YCdSn (space group Pnma) was studied in DFT (PBEsol), where its density equals 7.29 g/cm³ and its states at Fermi level equals 0.62 per eV per atom.